Calculated properties

Ba₈Mg (No. 139), (110) facet, t_film = 10.1 Å | PBEsol | surface energy γ 0.39 J/m²